{"compound": "barium gadolinium iridium oxide (Ba3GdIrO6)", "space_group": "R-3c", "method": "r2SCAN", "nearest-neighbour Ir–O distance [Å]": 2.12, "nearest-neighbour Gd–O distance [Å]": 2.32, "nearest-neighbour Ba–O distance [Å]": 2.68}
{"compound": "KNaBa2(BO3)2", "space_group": "C2/m", "method": "r2SCAN", "average Bader charge of K [e]": 0.83, "average Bader charge of Na [e]": 0.88, "average Bader charge of Ba [e]": 1.60, "average Bader charge of B [e]": 2.37, "average Bader charge of O [e]": -1.61}